DFT results

According to r2SCAN+rVV10, CuSc₂Mg₂ (I4/mmm, tetragonal) (uniaxial [100] strain of -1%) has a density of states within about 0.2 eV of the Fermi level of 0.655 states/eV per atom.
According to vdW-DF2, GaBa₂ (I4/mmm, tetragonal) (remark: without LO-TO splitting) has a highest zone-center phonon of 88 cm⁻¹.
At the DFT (PBEsol) level, Al₂InZr (P4/mmm, tetragonal) shows a phonon-limited resistivity at 300 K of 14.8 μΩ cm.
At the MACE-MPA-0 (machine-learned potential) level, Nb₂Sc₅O₁₂ (C2/m, monoclinic) (same cell size and shape as La₅Nb₂O₁₂) (remark: without LO-TO splitting) shows a highest zone-center phonon of 664 cm⁻¹.
According to r2SCAN+D3(BJ), In2Te5(I) (Cc) has a lowest optical phonon at the zone centre (negative if imaginary) of 17.83 cm⁻¹.
At the PET-OMat-S (machine-learned potential) level, L12 GaFe₃ (+4.5% [001]/[110] shear strain) (remark: without LO-TO splitting) shows a highest zone-center phonon of 289 cm⁻¹.
According to rVV10, VMgCaI₆ (P312, trigonal) has a bulk modulus of 19 GPa.
At the HSE06 hybrid DFT level, TiWV₂ (Fm-3m, cubic) (at 3 GPa) (remark: without LO-TO splitting) shows a highest zone-center phonon of 255 cm⁻¹.
According to DFT-LDA, Nb3Au2 (I4/mmm) (-2.4% biaxial strain in the (001) plane) has a density of states within about 0.2 eV of the Fermi level of 0.708 states/eV per atom, an energy relative to the unstrained cell of 19.01 meV/atom and a mean in-plane stress, positive in tension of -7.279 GPa.
At the r2SCAN-L level, Au₂WNb₂ (I4/mmm, tetragonal) shows a density of states within about 0.2 eV of the Fermi level of 0.569 states/eV per atom.
According to r2SCAN+SOC, BaSr2Zn (I4/mmm) has a volume of 44.2 Å³ per atom.
At the HSE06 hybrid DFT level, Al₃Rh₂Mn (P4/mmm, tetragonal) ((001)-plane biaxial strain: +1.5%) (remark: without LO-TO splitting) shows a highest zone-center phonon of 385 cm⁻¹.
At the HSE06+D3(BJ) level, AsCl₂Br (P1, triclinic) shows a calculated band gap of 3.67 eV.
At the GFN1-xTB (tight binding) level, Al₃PAs₂ (P3m1, trigonal) ((0001)-plane biaxial strain: +1.6%) shows a volume of 22.0 Å³ per atom.
At the r2SCAN meta-GGA level, GaIn₃P₃As (Cm, monoclinic) ((001)-plane biaxial strain: +2.4%) shows a calculated band gap of 0.52 eV.
At the v2-sregTM level, Mg₆SO₃Se₂ (P1, triclinic) ((100) biaxial strain, ε∥ = +3%, ε⊥ = 0) shows a calculated smallest direct gap of 1.809 eV.
According to r2SCAN+rVV10, NaCaCdInBr6 (R3) has a formation energy of -1.65 eV per atom.
At the r2SCAN+SOC level, AuNbTiSc (P4mm, tetragonal) shows a density of states within about 0.2 eV of the Fermi level of 1.119 states/eV per atom.
According to PET-MAD-S 1.6+D3(BJ) (machine-learned potential), TiSnPtS6 (P3m1) (remark: without LO-TO splitting) has a highest zone-center phonon of 383 cm⁻¹.
According to DFT (PBEsol), Mo₄Cr (R-3m, rhombohedral) has a bulk modulus of 275 GPa.
According to DFT (PBEsol), HgLaMg₂P₃ (P6₃/mmc, hexagonal) has a lattice constant a of 4.247 Å, a lattice constant c of 21.07 Å, a density of 4.854 g/cm³, a mean distance to the nearest neighbour of 2.613 Å, a shortest distance from La to its first shell of neighbours of 2.976 Å and a longest distance from La to its first shell of neighbours of 2.976 Å.
According to evGW0@r2SCAN, MgCu₂SiSe₂Te₂ (C2, monoclinic) has a calculated smallest direct gap of 1.530 eV.
At the rMS-RPBEl level, C40 TiSi₂ shows a density of states within about 0.2 eV of the Fermi level of 0.399 states/eV per atom.
According to PET-OMat-S (machine-learned potential), PbHfGe₂O₈ (P2/m, monoclinic) has a shear modulus (Hill average) of 91.72 GPa, a Young's modulus (Hill average) of 234.3 GPa, a Poisson's ratio (Hill average) of 0.277, a longitudinal speed of sound in a polycrystal of 6.180 km/s, a transverse speed of sound in a polycrystal of 3.430 km/s and an elastic Debye temperature of 501.1 K.
At the PET-MAD-S 1.6 (machine-learned potential) level, Zn₄Cd₃S₆Se (R3m, rhombohedral) (remark: without LO-TO splitting) shows a highest zone-center phonon of 343 cm⁻¹.
At the evGW0@PBEsol level, InTlSeI₆ (I-4, tetragonal) shows a calculated smallest direct gap of 2.226 eV.
At the r2SCAN meta-GGA level, NbYN₂ (P6₃/mmc, hexagonal) shows a volume of 12.2 Å³ per atom.
At the DFT (PBEsol) level, ordered ScSe₀.₅S₀.₅ (R3m, rhombohedral) shows a formation energy of -1.89 eV per atom.
At the DFT-LDA level, In₂O₃ (R-3, rhombohedral) shows a calculated smallest direct gap of 1.196 eV. When In2O3 (cubic, Ia-3) is measured, the band gap is 2.8 eV (direct).
According to r2SCAN meta-GGA, Zn₃Cd₃S₂Te₄ (Cm, monoclinic) ((001)-plane biaxial strain: +1%) has an energy relative to the unstrained cell of 1.628 meV/atom and a mean in-plane stress, positive in tension of 0.899 GPa.
According to r2SCAN+SOC, Ga₃ZnTi₂ (R-3m, rhombohedral) has a volume of 15.1 Å³ per atom.
According to PET-OMAD-S (machine-learned potential), AuK₃SeS (R3c, rhombohedral) has a bulk modulus of 19 GPa.